DFT results

- Y3PTe2 (space group P-3m1): r²SCAN+rVV10 (remark: metallic, and in good metals electrons carry most of the heat) electronic part of the thermal conductivity (WF law, r2SCAN, 300 K) 19 W m⁻¹ K⁻¹, B/G 1.71, compressional wave velocity 4.78 km/s, sound velocity vT (shear mode) 2.74 km/s, average sound velocity 3.04 km/s, Debye temperature 303 K, minimum lattice thermal conductivity 0.64 W m⁻¹ K⁻¹
- Rb₂AsI₅ (space group I4mm): r²SCAN+rVV10 average Bader volume of Rb 31.3 Å3, average Bader volume of As 21.1 Å3, average Bader volume of I 50.6 Å3
- ZrPdZn (space group P-62m): r2SCAN DOS at the Fermi level 0.60 per eV per atom
- NaZnInCl4 (space group P21/m): r²SCAN+rVV10 magnitude of CQ(Zn) 3.35 MHz, highest pure quadrupole resonance frequency of zinc 0.939 MHz, EFG Vzz (In) -2.99 ×10²¹ V/m², asymmetry parameter η of the In EFG tensor 0.22, magnitude of CQ(In) 55.9 MHz, highest pure quadrupole resonance frequency of indium 9.27 MHz